First-principles data

With DD-RSH-CAM, we obtain for Ho3ScO6 (space group R-3, No. 148) (remark: 4f levels left out) a calculated bandgap of 7.5 eV. Calculations on Ti3GeO8 (space group P2/m, No. 10) with r2SCAN meta-GGA yield a calculated bandgap of 2.0 eV.